{"formula": "adsorbed SiH3Cl on the Si-terminated (011) surface of MnP-type RhSi (axis convention b < a < c)", "xc": "detailed balance with unit sticking on rev-vdW-DF2", "remark": "this method missed its lab check on binding energies; some starts fell apart, so it may be short-lived", "log10 k_des(200 °C) in s⁻¹": 9.8, "log10 k_des(300 °C) in s⁻¹": 10.8, "log10 k_des(400 °C) in s⁻¹": 11.5}
{"formula": "CH4 on Co/Si-terminated CoSi(100)", "xc": "detailed balance with unit sticking on optB88-vdW//rev-vdW-DF2", "remark": "the same calculation in rev-vdW-DF2 missed its lab check on binding energies", "log10 k_des(200 °C) in s⁻¹": 11.3, "log10 k_des(300 °C) in s⁻¹": 11.6, "log10 k_des(400 °C) in s⁻¹": 11.8}
{"formula": "adsorbed NH3 on Rh(111)", "xc": "detailed balance with unit sticking on optB88-vdW//rev-vdW-DF2", "remark": "the same calculation in rev-vdW-DF2 missed its lab check on binding energies", "log10 k_des(200 °C) in s⁻¹": 4.4, "log10 k_des(300 °C) in s⁻¹": 6.2, "log10 k_des(400 °C) in s⁻¹": 7.5}
{"formula": "adsorbed HCHO on the silicon-terminated (210) surface of HfSi (indexed with b < c < a)", "xc": "detailed balance with unit sticking on optB88-vdW//rev-vdW-DF2", "remark": "the same calculation in rev-vdW-DF2 missed its lab check on binding energies", "log10 k_des(200 °C) in s⁻¹": -2.3, "log10 k_des(300 °C) in s⁻¹": 1.1, "log10 k_des(400 °C) in s⁻¹": 3.4}